First-principles data

Crystal & Symmetry & System & Functional & Remark & Result \\
\hline
La8Al2Ge & #12 & (001) surface plane, slab thickness = 20.1 Å & HISS & - & computed band gap 0.00 eV \\
Co2PtNi & #139 & (100) surface plane, slab thickness = 7.2 Å & PET-OMat-S (machine-learned potential) & - & surface energy 2.32 J/m² \\
CaH2F4 & #70 & (010) surface plane, slab thickness = 12.6 Å & LDA & doubtful: it includes the strain energy of another functional's geometry & surface energy 0.66 J/m² \\
ordered Cd0.6Zn0.4Se0.2Te0.8 & #119 & (100) surface plane, slab thickness = 4.4 Å & r2SCAN & - & ionization potential 5.47 eV \\
ordered Cs1.5Rb0.5KBi & #156 & Na(Rb), on 1 of 4 sublattice sites & r2SCAN & - & substitution energy 0.37 eV \\
SrMg2In6 & #71 & (100) surface plane, slab thickness = 4.4 Å & PBEsol & - & work function 3.54 eV \\
Sc2Te3 & P-1 & Zr substituting for Sc (site 2 of 5), 1 in 16 & HSE06 & doubtful: it includes the strain energy of another functional's geometry & substitution energy 1.34 eV \\
Ta6WMo5 & #71 & - & PET-OMAD-S (machine-learned potential) & - & volume 16.3 Å³ per atom \\